{"compound": "YSc2AlN4", "space_group": "Pm, No. 6", "method": "PET-OMAD-S (machine-learned potential)", "remark": "without LO-TO splitting", "highest Γ-point phonon frequency [cm-1]": 672}
{"compound": "WMoS4", "space_group": "R3m", "method": "PBE+D3(BJ)", "a [Å]": 3.154, "length of lattice vector c [Å]": 36.07, "volumetric mass density [g/cc]": 6.539, "nearest-neighbor distance averaged over all atoms [Å]": 2.403, "shortest bond length from Mo to its first coordination sphere [Å]": 2.399, "longest Mo–X distance (X = first-shell neighbor) [Å]": 2.400}
{"compound": "Pt2CuIn", "space_group": "P4/mmm", "method": "PBE", "D(E) averaged from about 0.2 eV below to about 0.2 eV above EF [states/eV per atom]": 0.271, "mean Fermi velocity ⟨vF⟩ [10⁵ m/s]": 5.751}
{"compound": "Mg4HfTiO8", "space_group": "P222_1, No. 17", "method": "PBEsol", "theoretical band gap [eV]": 3.60}
{"compound": "alpha-cristobalite SiO2", "space_group": "P43212", "system": "+4.5% shear strain between [001] and [100]", "method": "Vashishta (force field)", "E_strain [meV per atom]": 2.666, "shear component of the stress tensor [GPa]": 1.389}
{"compound": "PdMnSb", "space_group": "I-4m2, No. 119", "method": "SevenNet-0 (machine-learned potential)", "remark": "not the ground state; doubtful", "formation energy from the elements [eV/atom]": -0.30}
{"compound": "stannite Cu2CdSnTe4", "method": "r2SCAN", "theoretical minimum direct band gap [eV]": 0.180}
{"compound": "GeC", "space_group": "Pm, No. 6", "system": "+1% uniaxial deformation along [100]", "method": "r2SCAN", "mean atomic volume [Å³ per atom]": 12.6}
{"compound": "In6SbBi5", "space_group": "Pmm2, No. 25", "system": "(001) plane strained biaxially by +1%", "method": "PBE", "a [Å]": 5.027, "lattice parameter b [Å]": 15.08, "length of lattice vector c [Å]": 4.921, "volumetric mass density [g/cc]": 8.262, "nearest-neighbor distance averaged over all atoms [Å]": 3.136, "shortest bond length from In to its first coordination sphere [Å]": 3.082}
{"compound": "W2Mo", "space_group": "Fmmm, No. 69", "system": "+1.5% uniaxial deformation along [100]", "method": "PBE", "D(E) averaged from about 0.2 eV below to about 0.2 eV above EF [states/eV per atom]": 0.525, "E_strain [meV per atom]": 4.166, "uniaxial stress (+ tensile, − compressive) [GPa]": 5.462}
{"compound": "Ti4CN3", "space_group": "Cmmm, No. 65", "system": "(100) plane strained biaxially by +1%", "method": "GFN1-xTB (tight binding)", "E_strain [meV per atom]": 2.782, "avg. in-plane stress (+ = tension) [GPa]": 4.155}
{"compound": "CsCl-type CsH", "space_group": "Pm-3m", "system": "+2.25% shear strain between [110] and [001]", "method": "PBE", "theoretical band gap [eV]": 2.57, "measured": "CsH (Fm-3m): band gap = 4.4 eV (at zero pressure)"}
{"compound": "Hf2ZrS5Se", "space_group": "P3m1, No. 156", "system": "(0001) plane strained biaxially by +0.75%", "method": "r²SCAN+D3(BJ)", "strain component in the direction normal to (0001) [%]": -0.319}
{"compound": "HfZrS4", "system": "2D form", "method": "r2SCAN", "hole eff. mass (directional harmonic avg.) [m₀]": 0.276}
{"compound": "Rb4PtPdC4", "space_group": "P-3m1", "method": "PBEsol", "mean atomic volume [Å³ per atom]": 25.8}
{"compound": "Sn2Ge3S5", "space_group": "C2/m", "method": "vdW-DF", "remark": "doubtful", "hole eff. mass (directional harmonic avg.) [m₀]": 0.099}